Computed values

Crystal; Space group; System; Method; Remark; Result
InP(110) (clean surface); -; "O atom (bonded to C, and to In of the surface; accepting an H bond from O) of intact adsorbed hexafluoroacetylacetone (enol), surface concentration Γ = 0.68 nm⁻²"; r2SCAN ΔSCF on r2SCAN+rVV10 geometries; its lab check passed, but had no case like this; O 1s binding energy (referenced to the vacuum level of the adsorbate-free surface, calibrated to one measured line) 536.09 eV
superlattice of alternating (111) layers of rock-salt MgO and BeO; -; 1 and 1 cation planes in turn, stress-free, space group R3; r2SCAN+rVV10; "not checked against measurements; the rock-salt cell is probably only metastable; the structure is a saddle, not a minimum"; "avg. bond distance for Mg 2.038 Å; d_min of Mg bonds 1.966 Å; effective coordination number of Mg 5.9; maximum magnesium offset with respect to its site in the ideal structure 0.12 Å; avg. bond distance for Be 1.703 Å; d_min of Be bonds 1.592 Å"
amorphous In-Ga-Zn oxide (In:Ga:Zn = 2:1:3); -; O atom (bonded to 1 In, 1 Ga and 2 Zn at 1.88 to 2.31 Å), defect-free, quenched sample 4; HSE06 on r2SCAN geometries; "such values missed their lab check; a learned potential made the glass"; ¹⁷O NMR quadrupolar coupling parameter C_Q 1.87 MHz
BiSbTe3; P2/m; Br on Te's site, an ordered alloy, on the 1e site with 2 Sb + 4 Bi neighbours at a mean 3.23 Å, in the growth that favours it most, with chemical potentials relative to the elements of -1.08 eV for Br and -0.22 eV for Te; r2SCAN+rVV10 with HSE06 band edges; "an unsure finite-size correction; not checked against measurements"; "formation energy in the +1 charge state with the Fermi level at the valence band maximum 0.01 eV; midgap formation energy 0.31 eV"